Simulation summary

At the hybrid DFT (HSE06) level, Ba2BeN2 (I4/mmm) (+0.75% strain applied along the [100] axis) shows a computed band gap of 1.6 eV. At the AM05+SOC level, MgScCu2 (P63/mmc) shows a computed band gap of 0.0 eV. At the DFT (LDA) level, CdZn2SeTe2 (P2) (-1.2% uniaxial strain along [010]) shows a computed band gap of 0.2 eV. At the DFT-PBEsol level, RbTaF6 (Fm-3m) shows a computed band gap of 6.7 eV. At the HSE06+D3(BJ) level, MnV2S6 (C2/m) (remark: doubtful) shows a computed band gap of 0.0 eV. According to r2SCAN+rVV10, CaBiS2Br (C2/m) ((010) in-plane biaxial strain of +2%) has a computed band gap of 2.3 eV. At the HSE12s+SOC level, HfNbC2 (R3m) (lattice parameters set to TiNbC2 values) shows a computed band gap of 0.0 eV. According to evGW0@r2SCAN, Zn3S2Se (Cmc21) has a computed band gap of 3.6 eV. According to GW (G0W0@r2SCAN), BaCa2S3 (Immm) has a computed band gap of 4.0 eV. At the DD-r2SCANH level, KRbCdSnCl6 (R3) shows a computed band gap of 4.3 eV. According to r2SCAN+rVV10, NbVW2 (Cmmm) has a computed band gap of 0.0 eV. According to DFT (r2SCAN), Mg2Hg2S2SeTe (Cm) has a computed band gap of 0.5 eV. According to hybrid DFT (HSE06), Mg3Ir2RuIn3 (P-62m) has a computed band gap of 0.0 eV. At the AM05 level, HAlO2 (R3m) shows a computed band gap of 6.0 eV. At the GW (G0W0@r2SCAN) level, MgZn3O2S2 (Pmm2) shows a computed band gap of 2.6 eV. According to DFT (r2SCAN), Sn7C (Pm) (applied [001]–[010] shear of +3.6%) has a computed band gap of 0.0 eV. At the HISS level, LuSnSbO6 (P312) shows a computed band gap of 5.8 eV. At the HISS level, CdMg3O4 (R3m) shows a computed band gap of 3.4 eV. According to rMGGAC, Al3NP2 (P63mc) (P = 2.5 GPa) has a computed band gap of 1.1 eV. At the hybrid DFT (HSE06) level, InGaB2As3Sb (Cm) (remark: doubtful) shows a computed band gap of 0.3 eV. According to DFT (LDA), Ga3P2As (P3m1) ((0001) in-plane biaxial strain of -1.5%) has a computed band gap of 1.1 eV. At the DD-RSH-CAM level, CaZrGeO5 (C2/c) shows a computed band gap of 7.5 eV. At the hybrid DFT (HSE06) level, MgMoBr6 (R-3) (remark: doubtful) shows a computed band gap of 0.8 eV. According to hybrid DFT (HSE06), MgZr2Ti (P4/mmm) has a computed band gap of 0.0 eV.